crystal	case	theory	remark	result
interstitial C at the Σ9 (221)[1-10] symmetric tilt grain boundary in CsCl-type NiAl	4.06 solute atoms per nm²	r2SCAN + Landauer transport	this method missed its lab check on pure metals' clean boundaries; a lower structure may exist; may not be converged	solute-induced increase in specific grain boundary resistance 0.1 fΩ m²; specific resistance 1.22 fΩ m²; mean electron reflectivity 56.3 %; conductance per area from the Landauer formula 0.4625 ×10¹⁵ S/m²
Cu at the Σ9 (114)[1-10] symmetric tilt grain boundary in bcc Mo	substituted for Mo, areal solute concentration 1.19 atoms/nm²	r2SCAN + Landauer transport	this method missed its lab check on pure metals' clean boundaries; may not be converged	solute-induced increase in specific grain boundary resistance -0.028 fΩ m²; specific resistance 0.862 fΩ m²; mean electron reflectivity 51.5 %; conductance per area from the Landauer formula 0.5968 ×10¹⁵ S/m²
W-decorated Σ11 (113)[1-10] STGB of FCC Ir	substituted for Ir, areal solute concentration 2.72 atoms/nm²	PBEsol + Landauer transport	the same calculation in r2SCAN missed its lab check on pure metals' clean boundaries; may not be converged	solute-induced increase in specific grain boundary resistance 0.123 fΩ m²; specific resistance 0.402 fΩ m²; mean electron reflectivity 45.2 %; conductance per area from the Landauer formula 1.124 ×10¹⁵ S/m²
C impurity at an interstitial site in the Σ75 asymmetric GB of fcc Cu, θ = 52.2°, (3 -4 0)/(2 -11 10)	stability rank 64 (of 70 sites, from the most stable down) by ML interatomic potential, 1.04 solute atoms per nm² of area	LAK + Landauer transport	the same calculation in r2SCAN missed its lab check on pure metals' clean boundaries; may depend on the cell's size; may not be converged	solute-induced increase in specific grain boundary resistance 0.070 fΩ m²; specific resistance 0.272 fΩ m²; mean electron reflectivity 24.1 %; conductance per area from the Landauer formula 0.8852 ×10¹⁵ S/m²
interstitial C at the asymmetric 52.2° grain boundary (3 -4 0)/(2 -11 10) (Σ75) in bcc W	site ranked 1 of 135 from the most stable by a learned potential, 0.66 solute atoms per nm²	PBEsol + Landauer transport	the same calculation in r2SCAN missed its lab check on pure metals' clean boundaries	solute-induced increase in specific grain boundary resistance -0.013 fΩ m²; specific resistance 1.46 fΩ m²; mean electron reflectance with the (3 -4 0) grain as the incident side 56.4 %; mean electron reflectance with the (2 -11 10) grain as the incident side 57.0 %; conductance per area from the Landauer formula 0.3871 ×10¹⁵ S/m²
O atom in an interstitial site of the asymmetric 77° (9 -5 -4 -3)/(-3 8 -5 -7) GB in hcp Ru	stability rank 47 (of 116 sites, from the most stable down) by ML interatomic potential, 1.09 solute atoms per nm² of area	r2SCAN + Landauer transport	this method missed its lab check on pure metals' clean boundaries	solute-induced increase in specific grain boundary resistance 0.087 fΩ m²; specific resistance 0.791 fΩ m²; mean electron reflectance with the (9 -5 -4 -3) grain as the incident side 54.0 %; mean electron reflectance with the (-3 8 -5 -7) grain as the incident side 57.4 %; conductance per area from the Landauer formula 0.7049 ×10¹⁵ S/m²
S substituting for Al at the Σ3 (112)[1-10] symmetric tilt grain boundary in CsCl-type RuAl	1.15 solute atoms per nm²	LAK + Landauer transport	the same calculation in r2SCAN missed its lab check on pure metals' clean boundaries; may not be converged	solute-induced increase in specific grain boundary resistance 0.026 fΩ m²; specific resistance 0.723 fΩ m²; mean electron reflectivity 49.7 %; conductance per area from the Landauer formula 0.6865 ×10¹⁵ S/m²
Cu substituting for Sc at the Σ11 (113)[1-10] symmetric tilt grain boundary in L12 Al3Sc	1.81 solute atoms per nm²	LAK + Landauer transport	the same calculation in r2SCAN missed its lab check on pure metals' clean boundaries; may not be converged	solute-induced increase in specific grain boundary resistance -0.24 fΩ m²; specific resistance 1.54 fΩ m²; mean electron reflectivity 46.8 %; conductance per area from the Landauer formula 0.3038 ×10¹⁵ S/m²
Mn-decorated Σ11 (113)[1-10] STGB of FCC Rh	substituted for Rh, areal solute concentration 1.19 atoms/nm²	r2SCAN + Landauer transport	this method missed its lab check on pure metals' clean boundaries; what a magnetic solute adds depends strongly on the functional; may not be converged	solute-induced increase in specific grain boundary resistance 0.037 fΩ m²; specific resistance 0.231 fΩ m²; mean electron reflectivity 35.3 %; conductance per area from the Landauer formula 1.528 ×10¹⁵ S/m²
Cu on the Al site at the (101)[010] symmetric tilt grain boundary of θ-CuAl<sub>2</sub>	solute coverage 1.08 atoms/nm²	PBEsol + Landauer transport	the same calculation in r2SCAN missed its lab check on pure metals' clean boundaries; a lower structure of the clean boundary exists; may not be converged	solute-induced increase in specific grain boundary resistance -0.032 fΩ m²; specific resistance 0.606 fΩ m²; mean electron reflectivity 38.0 %; conductance per area from the Landauer formula 0.6272 ×10¹⁵ S/m²
B substituting for Si at the (131) twin boundary in C54 TiSi2	1.37 solute atoms per nm², with a the shortest axis and c the longest	PBEsol + Landauer transport	the same calculation in r2SCAN missed its lab check on pure metals' clean boundaries; may not be converged	solute-induced increase in specific grain boundary resistance -0.050 fΩ m²; specific resistance 1.87 fΩ m²; mean electron reflectivity 53.8 %; conductance per area from the Landauer formula 0.2875 ×10¹⁵ S/m²